- amorphous Al2O3 surface bearing 7.2 OH groups per nm², tricarbonyl(trimethylenemethane)ruthenium adsorbed on a full inhibitor layer of butylphosphonic acid (bound by BuPO3H2 + OH* → PC4H10O3* + H2O; 5.4 per nm²), A = 1.11 nm² per cell: optB88-vdW//r2SCAN+rVV10 (remark: not checked against measurements; one patch of a glass that a learned potential made; the reference layer relaxed to a lower form; the slab has a lower form) energy of molecular adsorption, with negative values meaning bound -0.75 eV
- amorphous SiO2 surface bearing 4.1 OH groups per nm², (tert-butyl)phosphine adsorbed, A = 1.45 nm² per cell: r2SCAN+rVV10 (remark: not checked against measurements; one patch of a glass that a learned potential made; the slab has a lower form) energy of molecular adsorption, with negative values meaning bound -0.85 eV